Q: What does hybrid DFT (HSE06) give for Sc2RuFe [P4/mmm]?
A: The density of states within about 0.2 eV of the Fermi level is 0.302 states/eV per atom, the spin polarisation near the Fermi level is 40.88 % and the largest spin moment on one atom is 3.054 μB.

Task: estimate the DFT (r2SCAN) result for TiPdP [P-62m] (lattice parameters set to ScPdP values).
Answer: density of states within about 0.2 eV of the Fermi level 0.904 states/eV per atom

Q: What does DFT (LDA) give for SrLaAu2Ga2 [P-3m1]?
A: The density of states within about 0.2 eV of the Fermi level is 0.829 states/eV per atom.

Task: estimate the PBEsol+D3(BJ) result for BaAuIn3 [I4mm] (+2% equibiaxial strain in (110)).
Answer: density of states within about 0.2 eV of the Fermi level 0.415 states/eV per atom

Q: What does hybrid DFT (HSE06) give for Pt2IrAg [Pmmm]?
A: The density of states within about 0.2 eV of the Fermi level is 0.809 states/eV per atom and the mean Fermi velocity is 3.688 10⁵ m/s.

Task: estimate the HISS result for Ta2Zr2VN5 [P-6m2] (on the lattice of Ta2Nb2VN5).
Answer: density of states within about 0.2 eV of the Fermi level 0.280 states/eV per atom

Q: What does hybrid DFT (HSE06) give for Bi3Sb2S [P-3m1]?
A: The density of states within about 0.2 eV of the Fermi level is 0.530 states/eV per atom.

Q: What does hybrid DFT (HSE06) give for CsAgAsCl6 [C2] (remark: doubtful: the average over energy may be far from the value at the Fermi level itself, and can even change the other way)?
A: The density of states within about 0.2 eV of the Fermi level is 0.492 states/eV per atom.

Task: estimate the hybrid DFT (HSE06) result for TiV3C2 [P3m1].
Answer: density of states within about 0.2 eV of the Fermi level 0.490 states/eV per atom

Q: What does DFT-PBEsol give for PbAgBi [P63mc] (on the lattice of CdAgBi)?
A: The density of states within about 0.2 eV of the Fermi level is 0.350 states/eV per atom.

Task: estimate the DFT (r2SCAN) result for La2Fe2Al2C [C2/m].
Answer: density of states within about 0.2 eV of the Fermi level 0.613 states/eV per atom

Q: What does DFT (r2SCAN) give for LaAgPdAu [Pmmm]?
A: The density of states within about 0.2 eV of the Fermi level is 0.431 states/eV per atom, the mean Fermi velocity is 6.397 10⁵ m/s, the Drude plasma energy (mean over directions) is 5.162 eV and the resistivity times mean free path, ρλ (mean over directions) is 14.04 10⁻¹⁶ Ω m².

Q: What does DFT (r2SCAN) give for MgLaPtAu [R3m]?
A: The density of states within about 0.2 eV of the Fermi level is 0.451 states/eV per atom, the mean Fermi velocity is 5.853 10⁵ m/s, the Drude plasma energy (mean over directions) is 4.489 eV, the Drude plasma energy (in the basal plane) is 4.950 eV, the Drude plasma energy (along c) is 3.382 eV and the resistivity times mean free path, ρλ (mean over directions) is 17.41 10⁻¹⁶ Ω m².

Task: estimate the LAK result for Mo2Ru4AgAl [R-3m] ([0001] axis strained uniaxially by -2.4%).
Answer: density of states within about 0.2 eV of the Fermi level 0.275 states/eV per atom

Task: estimate the r2SCAN+D3(BJ)-ATM result for 3R-NbS2 (shear strain of +1.5% between the [11-20] and [0001] directions).
Answer: density of states within about 0.2 eV of the Fermi level 0.925 states/eV per atom, mean Fermi velocity 2.166 10⁵ m/s, energy relative to the unstrained cell 0.127 meV/atom and shear stress 0.140 GPa

Q: What does DFT-PBEsol give for TiTaC [R3m]?
A: The density of states within about 0.2 eV of the Fermi level is 0.666 states/eV per atom, the mean Fermi velocity is 3.639 10⁵ m/s, the shear modulus (Hill average) is 45.43 GPa, the Young's modulus (Hill average) is 126.6 GPa, the elastic constant C11 is 364.7 GPa and the elastic constant C12 is 137.8 GPa.